Calculated properties

| crystal | space group | system | method | result |
|---|---|---|---|---|
| Cu4 Sc3 Si2 | P-62m | - | DFT-r2SCAN | lattice parameter along the a axis 6.385 Å; c lattice constant 3.925 Å |
| Cd2 Hg2 S1 Se3 | P3m1 | neutral S on the Se site (SSe) (site 1 of 3), 32-atom supercell | HISS | calculated maximum gap around the Fermi energy 0.935 eV; calculated energy gap between occupied and unoccupied states 0.935 eV |